First-principles data

r2SCAN+rVV10 run on monoclinic PtGeF8 in Pc, NSP calculation finished: density = 5.85 g/cc, crystal binding energy relative to isolated atoms = 3.74 eV per atom